Computed values

Cd2BeS2Se (Imm2) was studied in DFT (PBEsol), where its effective mass of electrons equals 0.16 m_e.
kyanite (Al2SiO5) was studied in mBJ, where its effective mass of electrons equals 0.45 m_e.
orthorhombic CsBaI3 (Pnma, #62) (-0.75% [001] uniaxial strain) was studied in DFT (PBEsol), where its computed minimum direct energy gap equals 3.607 eV.
monoclinic Rb2Au2I5Cl (Cm, #8) ((100)-plane biaxial strain: -1%) was studied in DFT (PBEsol), where its ΔE vs. the undeformed cell equals 1.118 meV/atom and its half-trace of the in-plane stress tensor (compression negative) equals -0.462 GPa.